At the LDA level, zinc-blende magnesium selenide (No. 216) (at a pressure of 1.5 GPa) shows a theoretical VBM–CBM gap of 2.7 eV. When MgSe (zinc blende, F-43m) at ambient pressure is measured, the band gap is 4.05 eV (300 K).
At the HSE06 level, tetragonal MgBePb2P4 (No. 82) shows a theoretical VBM–CBM gap of 0.9 eV.
According to HSE12, monoclinic TaAl5 (No. 8) has a theoretical VBM–CBM gap of 0.0 eV.
According to DD-PBE0, Cs3Au3P2 (R-3m) (+2.25% uniaxial strain along [11-20], other dimensions held) has a theoretical VBM–CBM gap of 2.0 eV.
According to r2SCAN, Li4AgCl5 (R-3m) has a theoretical VBM–CBM gap of 3.8 eV.
According to DD-r2SCANH+SOC, Hf2NbV5S12 (P1) (+3.6% biaxial strain in the (001) plane, other dimensions held) has a theoretical VBM–CBM gap of 1.2 eV.
According to PBEsol, tetragonal Ta2Pb (No. 139) has a theoretical VBM–CBM gap of 0.0 eV.
At the HSE06 level, orthorhombic ZrPt2In (No. 47) shows a theoretical VBM–CBM gap of 0.0 eV.